At the r2SCAN level, Ce2Ir3Si5 (Ibam) shows a density of states at the Fermi level with spin-orbit coupling of 0.58 per eV per atom.
At the r2SCAN level, NaIrAs (P4/nmm, #129) shows a density of states at the Fermi level with spin-orbit coupling of 0.65 per eV per atom.
According to r2SCAN, Cs<sub>2</sub>TlPdF<sub>6</sub> (Fm-3m, #225) has a density of states at the Fermi level with spin-orbit coupling of 0.16 per eV per atom.
At the r2SCAN level, CrFeSb (F-43m, #216) shows a density of states at the Fermi level with spin-orbit coupling of 0.62 per eV per atom.
According to r2SCAN, SrPt<sub>2</sub>Zn<sub>9</sub> (I4<sub>1</sub>/amd, #141) has a density of states at the Fermi level with spin-orbit coupling of 0.48 per eV per atom.
At the r2SCAN level, Yb<sub>3</sub>Rh<sub>4</sub>Ge<sub>13</sub> (Pm-3n, #223) shows a density of states at the Fermi level with spin-orbit coupling of 1.02 per eV per atom.
At the r2SCAN level, Hf4PS5 (C2/m) shows a density of states at the Fermi level with spin-orbit coupling of 0.32 per eV per atom and a SOC-corrected cohesive energy of 5.89 eV atom⁻¹.
At the r2SCAN+rVV10 level, RaVSeS<sub>2</sub> (Amm2, #38) shows a density of states at the Fermi level with spin-orbit coupling of 0.44 per eV per atom.